formula; symmetry; theory; calculated least direct gap [eV]
Na10O3Cl4; I4/mmm, #139; r2SCAN; 2.73